Simulation summary

Q: What does optB86b-vdW give for Ir2PdZn3 (Cmmm)?
A: The near-Fermi-level density of states (DOS, window half-width ≈ 0.2 eV) is 0.449 states/eV per atom.

Q: What does mBEEF give for TaW2B6 (R-3m) (-1.5% uniaxial strain along [11-20], other dimensions held)?
A: The near-Fermi-level density of states (DOS, window half-width ≈ 0.2 eV) is 0.296 states/eV per atom, the strain energy is 4.225 meV/atom and the axial stress under uniaxial loading (tensile positive) is -10.26 GPa.